Calculated properties

crystal	case	functional	remark	H-S distance at the transition state (a bond that the reaction forms) [Å]	O-H distance at the transition state (a bond that the reaction breaks) [Å]	S-Al distance at the transition state (a bond that the reaction breaks) [Å]	lower bound on the transition state's imaginary frequency [cm-1]	zero-point correction to the activation barrier [eV]
a-Al2O3 slab with 7.2 surface OH per nm²	reaction C3H4F3S* + H* → CF3C2H4SH at a full inhibitor layer of CF3C2H4SH (bound by CF3C2H4SH + OH* → C3H4SF3* + H2O; 2.7 per nm²), cell footprint 1.11 nm²	r2SCAN+rVV10	one patch of a glass that a learned potential made; the slab has a lower form	1.54	1.42	2.40	440	-0.12